Computed values

| compound | space group | case | functional | compression modulus [GPa] |
|---|---|---|---|---|
| Al3As2P | P3m1 | - | GGA-PBEsol | 77 |
| Pb2NI | R-3m | - | DFT-LDA | 61 |
| Ta2NbPAs2 | Pm | - | SevenNet-l3i5 (machine-learned potential) | 137 |
| ScPtSb | F-43m | in the ScNiSb lattice | GGA-PBE | 201 |